Simulation summary

An isolated P solute atom in ζ-Fe2N-type tungsten hemicarbide was studied in DFT-r2SCAN, where its P solution energy E$_{sol}$ equals 2.12 eV, its P solution enthalpy at saturation equals 2.97 eV and its P-induced volume change per dopant atom equals 10.5 Å^3.
An isolated P solute atom in C49 zirconium disilicide was studied in DFT-r2SCAN, where its P solution energy E$_{sol}$ equals -0.13 eV, its P solution enthalpy at saturation equals 1.02 eV and its P-induced volume change per dopant atom equals -1.3 Å^3.
An isolated P solute atom in iron cobalt boride (FeCo$_{2}$B) in Pnma was studied in DFT-r2SCAN, where its P solution energy E$_{sol}$ equals -0.34 eV, its P solution enthalpy at saturation equals 0.78 eV and its P-induced volume change per dopant atom equals 6.1 Å^3.
An isolated P solute atom in iron monosilicide (FeSi) in Pm$\bar{3}$m was studied in DFT-PBEsol, where its P solution energy E$_{sol}$ equals -0.24 eV, its P solution enthalpy at saturation equals 1.12 eV and its P-induced volume change per dopant atom equals 0.8 Å^3.
Within DFT-r2SCAN, an isolated P solute atom in titanium tantalum carbide (TiTa$_{2}$C$_{3}$) in Immm is found to have a P solution energy E$_{sol}$ of 0.99 eV, a P solution enthalpy at saturation of 2.44 eV and a P-induced volume change per dopant atom of 9.9 Å^3.
An isolated P solute atom in magnesium zirconium nitride (MgZr$_{5}$N$_{6}$) in C2/m was studied in DFT-r2SCAN, where its P solution energy E$_{sol}$ equals 0.53 eV, its P solution enthalpy at saturation equals 2.52 eV and its P-induced volume change per dopant atom equals 12.7 Å^3.
Within DFT-r2SCAN, an isolated P solute atom in cobalt gallium boride (Co$_{10}$GaB$_{3}$) in Fm$\bar{3}$m is found to have a P solution energy E$_{sol}$ of -0.93 eV, a P solution enthalpy at saturation of 0.44 eV and a P-induced volume change per dopant atom of -3.9 Å^3.
Within DFT-r2SCAN, an isolated P solute atom in cobalt nickel silicide (CoNiSi$_{4}$) in P4/mmm is found to have a P solution energy E$_{sol}$ of 0.09 eV, a P solution enthalpy at saturation of 0.56 eV and a P-induced volume change per dopant atom of -0.4 Å^3.
Within DFT-r2SCAN, an isolated P solute atom in niobium hemicarbide (Nb$_{2}$C) in P$\bar{3}$m1 is found to have a P solution energy E$_{sol}$ of -0.62 eV, a P solution enthalpy at saturation of 2.17 eV, a P-induced volume change per dopant atom of 9.0 Å^3 and a solute–vacancy binding energy of phosphorus of 0.19 eV.